equiatomic iron-cobalt [Pm-3m, no. 221], in shear on (110) along [001], other stresses relaxed by DFT (PBEsol) => bond distance r_Co–Fe (bond with the largest elongation, shear strain 0%) 2.426 Å, bond distance r_Co–Fe (bond with the largest elongation, shear strain 1.4%) 2.443 Å, bond distance r_Co–Fe (bond with the largest elongation, shear strain 3.5%) 2.470 Å, bond distance r_Co–Fe (bond with the largest elongation, shear strain 7%) 2.518 Å, bond distance r_Co–Fe (bond with the largest elongation, shear strain 10.5%) 2.571 Å, bond distance r_Co–Fe (bond with the largest elongation, shear strain 14%) 2.627 Å